Computed values

Q: What does a calculation of masses (PBEsol's bands fitted to HSE06's, without spin-orbit coupling) give for LiSi5S (#164)?
A: The electron complexity factor (HSE06) is 15.8, the conduction-band DOS effective mass from HSE06 is 2.16 mₑ, the effective mass m* of electrons along the axis of smallest mass from the HSE06 hybrid functional is 0.24 mₑ, the m_e* (HSE06, heaviest direction) is 4.32 mₑ, the smallest HSE06 direct gap between the first and second conduction bands near the band edge is 0.26 eV and the assured electron complexity factor (HSE06) is 15.8.

Q: What does a calculation of masses (PBEsol's bands fitted to HSE06's, without spin-orbit coupling) give for NiMg2H4 (#15)?
A: The electron complexity factor (HSE06) is 4.6, the conduction-band DOS effective mass from HSE06 is 1.85 mₑ, the effective mass m* of electrons along the axis of smallest mass from the HSE06 hybrid functional is 0.44 mₑ, the m_e* (HSE06, heaviest direction) is 1.13 mₑ, the smallest HSE06 direct gap between the first and second conduction bands near the band edge is 0.13 eV and the assured electron complexity factor (HSE06) is 4.6.

Task: estimate the a calculation of masses (PBEsol's bands fitted to HSE06's, with spin-orbit coupling) result for BeLiSb (#216).
Answer: electron complexity factor (HSE06) 8.1, conduction-band DOS effective mass from HSE06 1.74 mₑ, effective mass m* of electrons along the axis of smallest mass from the HSE06 hybrid functional 0.43 mₑ, m_e* (HSE06, heaviest direction) 0.43 mₑ, smallest HSE06 direct gap between the first and second conduction bands near the band edge 0.23 eV and assured electron complexity factor (HSE06) 8.1

Task: estimate the DFT-HSE06 result for inverse spinel SnZn2O4 (#74).
Answer: electron complexity factor (HSE06) 1.0, conduction-band DOS effective mass from HSE06 0.26 mₑ, effective mass m* of electrons along the axis of smallest mass from the HSE06 hybrid functional 0.26 mₑ, m_e* (HSE06, heaviest direction) 0.27 mₑ, assured electron complexity factor (HSE06) 1.0 and assured HSE06 electron DOS effective mass 0.26 mₑ

Q: What does a calculation of masses (PBEsol's bands fitted to HSE06's, without spin-orbit coupling) give for MgGe2As2S2 (#166)?
A: The electron complexity factor (HSE06) is 8.2, the conduction-band DOS effective mass from HSE06 is 1.26 mₑ, the effective mass m* of electrons along the axis of smallest mass from the HSE06 hybrid functional is 0.26 mₑ, the m_e* (HSE06, heaviest direction) is 0.52 mₑ, the smallest HSE06 direct gap between the first and second conduction bands near the band edge is 0.64 eV and the assured electron complexity factor (HSE06) is 8.2.